{"compound": "LuTaO₄", "space_group": "#13", "method": "G0W0@r2SCAN (with r2SCAN's spin-orbit coupling added)", "calculated min. direct gap (G0W0, incl. SOC) [eV]": 6.67, "calculated minimum direct gap minus fundamental gap from G0W0 with spin-orbit coupling [eV]": 0.14}
{"compound": "CaPtAl", "space_group": "Pnma", "method": "Ziman's formula (on r2SCAN's electron-phonon coupling, with PBEsol's spin-orbit correction)", "d ln ρ_e-ph/dT at room temperature (r2SCAN, SOC-corrected where applicable) [% per K]": 0.362}